Calculated properties

Crystal, Symmetry, Theory, Remark, Volume per atom [Å³ per atom]
In2AlP2As, I-4m2, optB88-vdW, -, 25
LiRuAs2O6, "R3, #146", SevenNet-l3i5 (machine-learned potential), not the ground state; doubtful, 15